Crystal & Space group & Method & Result \\
\hline
Mg3AgZn2 & P4/mmm & DFT-r2SCAN & resistivity–mean free path product along the worst axis 11.6 ×10⁻¹⁶ Ω m² \\
Sr2Au3Bi & Fmmm & DFT-r2SCAN & resistivity–mean free path product along the worst axis 599 ×10⁻¹⁶ Ω m² \\
LaNi3In2 & P-62m & DFT-r2SCAN & resistivity–mean free path product along the worst axis 20.8 ×10⁻¹⁶ Ω m²; current spin polarization 18 % \\
Sc2Al & P63/mmc & DFT-r2SCAN & resistivity–mean free path product along the worst axis 20.1 ×10⁻¹⁶ Ω m²; current spin polarization 22 % \\
Fe5Co6Zn & Immm & DFT-r2SCAN & resistivity–mean free path product along the worst axis 16.1 ×10⁻¹⁶ Ω m²; current spin polarization 100 % \\
Sc5HfIr6 & Immm & DFT-r2SCAN & resistivity–mean free path product along the worst axis 39.6 ×10⁻¹⁶ Ω m² \\
Ba5In2Ge & I4/mcm & DFT-r2SCAN & resistivity–mean free path product along the worst axis 131 ×10⁻¹⁶ Ω m²; current spin polarization 45 % \\
Cu5Au6In & P2/m & DFT-r2SCAN & resistivity–mean free path product along the worst axis 10.1 ×10⁻¹⁶ Ω m² \\
Sr2Au9Al3 & C2/c & DFT-r2SCAN & resistivity–mean free path product along the worst axis 30.8 ×10⁻¹⁶ Ω m² \\
Tl3ScCr2Se6 & C2/m & DFT-r2SCAN & resistivity–mean free path product along the worst axis 864 ×10⁻¹⁶ Ω m²; current spin polarization 55 % \\
Zr6SiAs2 & P-62m & DFT-r2SCAN & resistivity–mean free path product along the worst axis 46.9 ×10⁻¹⁶ Ω m² \\
Nb2Ni2Au & P4/mbm & DFT-r2SCAN & resistivity–mean free path product along the worst axis 21.7 ×10⁻¹⁶ Ω m² \\
LaIn2Al & P4/mmm & DFT-r2SCAN & resistivity–mean free path product along the worst axis 14.0 ×10⁻¹⁶ Ω m² \\
Hf3Ge & I-4 & DFT-r2SCAN & resistivity–mean free path product along the worst axis 38.9 ×10⁻¹⁶ Ω m² \\
CaCuZn & Pnma & DFT-r2SCAN & resistivity–mean free path product along the worst axis 17.8 ×10⁻¹⁶ Ω m² \\
Y3Zr3Rh9Si2 & P-62m & DFT-r2SCAN & resistivity–mean free path product along the worst axis 67.4 ×10⁻¹⁶ Ω m² \\
Ca2PdAs2 & C2/m & DFT-r2SCAN & resistivity–mean free path product along the worst axis 81.3 ×10⁻¹⁶ Ω m² \\
Ca3Pd2Zn4 & C2/m & DFT-r2SCAN & resistivity–mean free path product along the worst axis 17.4 ×10⁻¹⁶ Ω m² \\
RuPd4Al5 & P4/mmm & DFT-r2SCAN & resistivity–mean free path product along the worst axis 22.0 ×10⁻¹⁶ Ω m² \\
V6Rh5Pt & Immm & DFT-r2SCAN & resistivity–mean free path product along the worst axis 13.6 ×10⁻¹⁶ Ω m² \\
Sr2In7Ga & P-4m2 & DFT-r2SCAN & resistivity–mean free path product along the worst axis 78.0 ×10⁻¹⁶ Ω m² \\
SrLaPd2Ge4 & Amm2 & DFT-r2SCAN & resistivity–mean free path product along the worst axis 39.5 ×10⁻¹⁶ Ω m² \\
EuHg3 & P63/mmc & DFT-r2SCAN & resistivity–mean free path product along the worst axis 15.9 ×10⁻¹⁶ Ω m² \\
ZrTa4Nb5 & P4/mmm & DFT-r2SCAN & resistivity–mean free path product along the worst axis 12.0 ×10⁻¹⁶ Ω m² \\
La2CeNiPt2Sn3 & Amm2 & DFT-r2SCAN & resistivity–mean free path product along the worst axis 50.8 ×10⁻¹⁶ Ω m² \\
Ca2MgPd3Ga4 & P-4m2 & DFT-r2SCAN & resistivity–mean free path product along the worst axis 25.7 ×10⁻¹⁶ Ω m² \\
PtAu2Zn6 & Fmmm & DFT-r2SCAN & resistivity–mean free path product along the worst axis 14.5 ×10⁻¹⁶ Ω m² \\
La6CuSe5 & C2/m & r²SCAN+rVV10 & resistivity–mean free path product along the worst axis 41.5 ×10⁻¹⁶ Ω m² \\
Ba3Ca4 & I4/mmm & DFT-r2SCAN & resistivity–mean free path product along the worst axis 59.6 ×10⁻¹⁶ Ω m² \\
MoZn & I4/mmm & DFT-r2SCAN & resistivity–mean free path product along the worst axis 29.5 ×10⁻¹⁶ Ω m² \\
Zr3PdC & Cmcm & DFT-r2SCAN & resistivity–mean free path product along the worst axis 34.4 ×10⁻¹⁶ Ω m² \\
La2Au3Zn4Ge & P-4m2 & DFT-r2SCAN & resistivity–mean free path product along the worst axis 39.7 ×10⁻¹⁶ Ω m² \\